Q: What does r²SCAN+rVV10 give for a film of K(110) on cubic TaN(100)?
A: The work of separation is 0.557 J/m², the shortest distance across is 2.84 Å and the contact potential is -0.653 eV.

Task: estimate the r²SCAN+rVV10 result for a film of GeSe(100) on CaAl4O7(100).
Answer: work of separation 0.528 J/m², shortest distance across 1.88 Å and interface dipole 1.55 eV